Computed values

## tetragonal ordered SrSe0.5S0.5 (space group #123), p-type carriers
HSE06 with spin–orbit coupling results
Seebeck coefficient at 300 K (doping 1e+18 per cm³): 494 μV/K
Seebeck coefficient at 300 K (doping 1e+19 per cm³): 302 μV/K
Seebeck coefficient at 300 K (doping 1e+20 per cm³): 133 μV/K
Seebeck coefficient at 300 K (doping 1e+21 per cm³): 45 μV/K

## orthorhombic SrSc2S4 (space group #62), p-type carriers
r2SCAN with spin–orbit coupling results
Seebeck coefficient at 300 K (doping 1e+18 per cm³): 498 μV/K
Seebeck coefficient at 300 K (doping 1e+19 per cm³): 302 μV/K
Seebeck coefficient at 300 K (doping 1e+20 per cm³): 125 μV/K
Seebeck coefficient at 300 K (doping 1e+21 per cm³): 47 μV/K

## rhombohedral Ba3In(BO3)3 (space group #148), p-type carriers
r2SCAN with spin–orbit coupling results
remark: The holes are so heavy that they may hop rather than move in bands, which the calculation assumes
Seebeck coefficient at 300 K (doping 1e+18 per cm³): 798 μV/K
Seebeck coefficient at 300 K (doping 1e+19 per cm³): 600 μV/K
Seebeck coefficient at 300 K (doping 1e+20 per cm³): 401 μV/K
Seebeck coefficient at 300 K (doping 1e+21 per cm³): 203 μV/K

## Y4N2Se2S (space group C2/m), holes
r2SCAN with spin–orbit coupling results
Seebeck coefficient at 300 K (doping 1e+18 per cm³): 527 μV/K
Seebeck coefficient at 300 K (doping 1e+19 per cm³): 331 μV/K
Seebeck coefficient at 300 K (doping 1e+20 per cm³): 153 μV/K
Seebeck coefficient at 300 K (doping 1e+21 per cm³): 41 μV/K

## monoclinic La3AuO6 (space group #10), p-type carriers
r2SCAN with spin–orbit coupling results
Seebeck coefficient at 300 K (doping 1e+18 per cm³): 653 μV/K
Seebeck coefficient at 300 K (doping 1e+19 per cm³): 456 μV/K
Seebeck coefficient at 300 K (doping 1e+20 per cm³): 267 μV/K
Seebeck coefficient at 300 K (doping 1e+21 per cm³): 102 μV/K

## NaCl-type barium sulfide, p-type carriers
HSE06 with spin–orbit coupling results
Seebeck coefficient at 300 K (doping 1e+18 per cm³): 597 μV/K
Seebeck coefficient at 300 K (doping 1e+19 per cm³): 401 μV/K
Seebeck coefficient at 300 K (doping 1e+20 per cm³): 227 μV/K
Seebeck coefficient at 300 K (doping 1e+21 per cm³): 117 μV/K

## monoclinic Y3NTe3 (space group #14), mobile electrons
r2SCAN with spin–orbit coupling results
Seebeck coefficient at 300 K (doping 1e+18 per cm³): -565 μV/K
Seebeck coefficient at 300 K (doping 1e+19 per cm³): -368 μV/K
Seebeck coefficient at 300 K (doping 1e+20 per cm³): -182 μV/K
Seebeck coefficient at 300 K (doping 1e+21 per cm³): -58 μV/K

## tetragonal ZnSnAs2 (zinc tin arsenide) (space group #115), mobile electrons
HSE06 with spin–orbit coupling results
Seebeck coefficient at 300 K (doping 1e+18 per cm³): -169 μV/K
Seebeck coefficient at 300 K (doping 1e+19 per cm³): -108 μV/K
Seebeck coefficient at 300 K (doping 1e+20 per cm³): -41 μV/K

## AuAlS2 (space group R-3m), holes
r2SCAN with spin–orbit coupling results
Seebeck coefficient at 300 K (doping 1e+18 per cm³): 639 μV/K
Seebeck coefficient at 300 K (doping 1e+19 per cm³): 441 μV/K
Seebeck coefficient at 300 K (doping 1e+20 per cm³): 248 μV/K
Seebeck coefficient at 300 K (doping 1e+21 per cm³): 96 μV/K

## rhombohedral Li2BaMg2Ge2 (space group #166), mobile electrons
r2SCAN with spin–orbit coupling results
remark: The undoped crystal's own electrons and holes change the coefficient by 10 μV/K or more up to 10²⁰ per cm³ at 300 K, up to 10²⁰ at 600 K and up to 10²⁰ at 900 K, and the second set's often at heavier doping and lower temperature too. Those values hang on the overlap, and on giving electrons and holes the same relaxation time. r2SCAN can close a real gap. HSE06 gives these bands no gap
Seebeck coefficient at 300 K (doping 1e+18 per cm³): -34 μV/K
Seebeck coefficient at 300 K (doping 1e+19 per cm³): -38 μV/K
Seebeck coefficient at 300 K (doping 1e+20 per cm³): -60 μV/K
Seebeck coefficient at 300 K (doping 1e+21 per cm³): -28 μV/K

## rhombohedral Ba2NBr (space group #166), p-type carriers
HSE06 with spin–orbit coupling results
Seebeck coefficient at 300 K (doping 1e+18 per cm³): 689 μV/K
Seebeck coefficient at 300 K (doping 1e+19 per cm³): 491 μV/K
Seebeck coefficient at 300 K (doping 1e+20 per cm³): 296 μV/K
Seebeck coefficient at 300 K (doping 1e+21 per cm³): 123 μV/K

## orthorhombic Zr3Ni4Ge4 (space group #71), p-type carriers
HSE06 with spin–orbit coupling results
Seebeck coefficient at 300 K (doping 1e+18 per cm³): 10 μV/K
Seebeck coefficient at 300 K (doping 1e+19 per cm³): 10 μV/K
Seebeck coefficient at 300 K (doping 1e+20 per cm³): 11 μV/K
Seebeck coefficient at 300 K (doping 1e+21 per cm³): 20 μV/K

## TlDySe2 (space group R-3m), electrons
r2SCAN with spin–orbit coupling results
Seebeck coefficient at 300 K (doping 1e+18 per cm³): -642 μV/K
Seebeck coefficient at 300 K (doping 1e+19 per cm³): -445 μV/K
Seebeck coefficient at 300 K (doping 1e+20 per cm³): -256 μV/K
Seebeck coefficient at 300 K (doping 1e+21 per cm³): -106 μV/K

## hexagonal CaCuAs (space group #194), p-type carriers
HSE06 with spin–orbit coupling results
Seebeck coefficient at 300 K (doping 1e+18 per cm³): 283 μV/K
Seebeck coefficient at 300 K (doping 1e+19 per cm³): 132 μV/K
Seebeck coefficient at 300 K (doping 1e+20 per cm³): 56 μV/K

## rhombohedral Tl2PbCr2O8 (space group #166), p-type carriers
r2SCAN with spin–orbit coupling results
Seebeck coefficient at 300 K (doping 1e+18 per cm³): 714 μV/K
Seebeck coefficient at 300 K (doping 1e+19 per cm³): 516 μV/K
Seebeck coefficient at 300 K (doping 1e+20 per cm³): 320 μV/K
Seebeck coefficient at 300 K (doping 1e+21 per cm³): 134 μV/K

## orthorhombic ZrCoP (space group #62), p-type carriers
HSE06 with spin–orbit coupling results
Seebeck coefficient at 300 K (doping 1e+18 per cm³): -19 μV/K
Seebeck coefficient at 300 K (doping 1e+19 per cm³): -18 μV/K
Seebeck coefficient at 300 K (doping 1e+20 per cm³): -8 μV/K
Seebeck coefficient at 300 K (doping 1e+21 per cm³): 55 μV/K

## monoclinic Ba2ZnSi2O7 (space group #15), p-type carriers
r2SCAN with spin–orbit coupling results
Seebeck coefficient at 300 K (doping 1e+18 per cm³): 677 μV/K
Seebeck coefficient at 300 K (doping 1e+19 per cm³): 479 μV/K
Seebeck coefficient at 300 K (doping 1e+20 per cm³): 284 μV/K
Seebeck coefficient at 300 K (doping 1e+21 per cm³): 114 μV/K

## orthorhombic Mg6Ge2Si (space group #71), p-type carriers
HSE06 with spin–orbit coupling results
Seebeck coefficient at 300 K (doping 1e+18 per cm³): 516 μV/K
Seebeck coefficient at 300 K (doping 1e+19 per cm³): 321 μV/K
Seebeck coefficient at 300 K (doping 1e+20 per cm³): 150 μV/K
Seebeck coefficient at 300 K (doping 1e+21 per cm³): 44 μV/K

## triclinic C2H3KN8O2 (space group #2), p-type carriers
r2SCAN with spin–orbit coupling results
remark: The holes are so heavy that they may hop rather than move in bands, which the calculation assumes
Seebeck coefficient at 300 K (doping 1e+18 per cm³): 696 μV/K
Seebeck coefficient at 300 K (doping 1e+19 per cm³): 498 μV/K
Seebeck coefficient at 300 K (doping 1e+20 per cm³): 300 μV/K
Seebeck coefficient at 300 K (doping 1e+21 per cm³): 100 μV/K

## rhombohedral GeSb2Te4 (GST124) (space group #160), p-type carriers
r2SCAN with spin–orbit coupling results
remark: The undoped crystal's own electrons and holes change the coefficient by 10 μV/K or more up to 10¹⁹ per cm³ at 300 K, up to 10²⁰ at 600 K and up to 10²⁰ at 900 K, and the second set's often at heavier doping and lower temperature too. Those values hang on the overlap, and on giving electrons and holes the same relaxation time. r2SCAN can close a real gap. HSE06 gives these bands no gap
Seebeck coefficient at 300 K (doping 1e+18 per cm³): 50 μV/K
Seebeck coefficient at 300 K (doping 1e+19 per cm³): 77 μV/K
Seebeck coefficient at 300 K (doping 1e+20 per cm³): 71 μV/K
Seebeck coefficient at 300 K (doping 1e+21 per cm³): 20 μV/K

## rhombohedral KPt2Se3 (space group #166), mobile electrons
HSE06 with spin–orbit coupling results
Seebeck coefficient at 300 K (doping 1e+18 per cm³): -465 μV/K
Seebeck coefficient at 300 K (doping 1e+19 per cm³): -270 μV/K
Seebeck coefficient at 300 K (doping 1e+20 per cm³): -105 μV/K
Seebeck coefficient at 300 K (doping 1e+21 per cm³): -27 μV/K

## HfSn(PO4)2 (space group C2/m), holes
r2SCAN with spin–orbit coupling results
Seebeck coefficient at 300 K (doping 1e+18 per cm³): 628 μV/K
Seebeck coefficient at 300 K (doping 1e+19 per cm³): 431 μV/K
Seebeck coefficient at 300 K (doping 1e+20 per cm³): 241 μV/K
Seebeck coefficient at 300 K (doping 1e+21 per cm³): 95 μV/K

## M-neodymium niobate, p-type carriers
HSE06 results
Seebeck coefficient at 300 K (doping 1e+18 per cm³): 642 μV/K
Seebeck coefficient at 300 K (doping 1e+19 per cm³): 444 μV/K
Seebeck coefficient at 300 K (doping 1e+20 per cm³): 257 μV/K
Seebeck coefficient at 300 K (doping 1e+21 per cm³): 108 μV/K

## orthorhombic HfS3 (hafnium trisulfide) (space group #63), p-type carriers
r2SCAN with spin–orbit coupling results
remark: The undoped crystal's own electrons and holes change the coefficient by 10 μV/K or more up to 10¹⁸ per cm³ at 900 K, and the second set's often at heavier doping and lower temperature too. Those values hang on the gap, and on giving electrons and holes the same relaxation time. r2SCAN usually makes a gap too narrow. HSE06 gives these bands a gap of 1.79 eV
Seebeck coefficient at 300 K (doping 1e+18 per cm³): 526 μV/K
Seebeck coefficient at 300 K (doping 1e+19 per cm³): 330 μV/K
Seebeck coefficient at 300 K (doping 1e+20 per cm³): 159 μV/K
Seebeck coefficient at 300 K (doping 1e+21 per cm³): 79 μV/K